[DFT-PBEsol] Cu5AuAg2 in Amm2, at 5 GPa: spectral reflectance at 589 nm = 71.37 %, n(589 nm) = 1.133, extinction coefficient at 589 nm = 3.359, n(193 nm) = 1.204, extinction coefficient at 193 nm = 1.433
[DFT-HSE06] MgAl2GeN4 in I-42m: calculated minimum direct band gap = 4.747 eV, arithmetic mean of the Voigt and Reuss shear moduli = 110.1 GPa, Young's modulus (Voigt–Reuss–Hill average) = 277.4 GPa, single-crystal elastic constant C11 = 284.2 GPa, single-crystal elastic constant C12 = 137.2 GPa, single-crystal elastic constant C13 = 158.6 GPa
[DFT-PBEsol] Ga2CoO6 in Pnnm, spins alternating (001) planes: mean atomic volume = 10.2 Å³ per atom
[N12] GaCrCu2O4 in P-3m1, spins up-up-down: maximum local spin moment = 2.710 μB, ΔE relative to the FM-initialised state = -28.71 meV per Cr atom